HSE06-D3(BJ)//r²SCAN+rVV10 predicts that the etch step (*O)2SiF2 + HF(g) → (*O)SiF3 + *OH (HF breaking the Si-O back bond) on α-quartz SiO2(0001) with a geminal silanol density of 9.7 × 10^14 OH/cm² (1.44 nm^2 surface supercell) (remark: not checked against measurements) has a reactant adsorption energy before reaction (negative means binding) of -0.62 eV, a reaction energy with the separated reactants as the zero of energy of -0.02 eV and a lowest reaction energy found among the sites, separated reactants to product of -0.27 eV.